When a Si atom (bonded to 1 H at 1.50 Å and 3 O at 1.60 to 1.71 Å; bonded to the added H; 2.6 Å into the amorphous SiO2 from the electrode's outer plane) at H on O's site (2.0 Å into the amorphous SiO2 from the electrode's outer plane) in a stack of TiN(001)/a-SiO$_2$/TiN(001) (+1.7 O/nm²) is calculated with LAK ΔSCF on r²SCAN geometries (remark: atoms' shifts narrowly missed their lab check; one small model of the interface; the oxide's binding energies are probably too high), the core-level Si 2p binding energy (from the Fermi level, calibrated to one measured line) is 103.15 eV.

When a Si atom (bonded to 3 O at 1.63 to 1.65 Å and 1 Si at 2.41 Å; 1.5 Å from the defect's centre; 3.0 Å into the amorphous SiO2 from the electrode's outer plane) at an O vacancy (3.9 Å into the amorphous SiO2 from the electrode's outer plane) in a stack of amorphous SiO2 between TaN(001) electrodes with 4.0 more O per nm² is calculated with PBEsol ΔSCF on r²SCAN geometries (remark: atoms' shifts narrowly missed their lab check; one small model of the interface; the oxide's binding energies are probably too high), the core-level Si 2p binding energy (from the Fermi level, calibrated to one measured line) is 102.38 eV.